Within PBEsol, the (110) surface of Hf3Au5 (P4/mmm) (12.4 Å film) is found to have an E_vac − EF of 4.51 eV. tetragonal Hf-Zn compound HfZn8 (I4/mmm, #139) was studied in MACE-MPA-0 (machine-learned potential), where its G_VRH equals 34.28 GPa, its Young's modulus E in the Hill approximation equals 91.08 GPa, its elastic stiffness coefficient c11 equals 132.6 GPa, its elastic stiffness coefficient c12 equals 60.78 GPa, its elastic stiffness coefficient c13 equals 67.78 GPa and its elastic stiffness coefficient c33 equals 139.9 GPa. The (010) surface plane of monoclinic ZrTiSiGe (Pm, #6) (film 12.9 angstroms in thickness) was studied in HSE06, where its calculated energy gap equals 0.00 eV. Sn_Ga in tetragonal MnGaGe (manganese gallium germanide) (P4/nmm, #129) (1 out of 8) was studied in HSE06 (remark: doubtful), where its M_tot per cell equals 30.96 μB.